Computed values

r2SCAN predicts that the Sr₂Bi₃ (001) surface [No. 52] (9.9-Å-thick slab) has a calculated band-gap energy of 0.00 eV.

HISS predicts that Pd3Te3Se [Cm] has a calculated band-gap energy of 0.00 eV.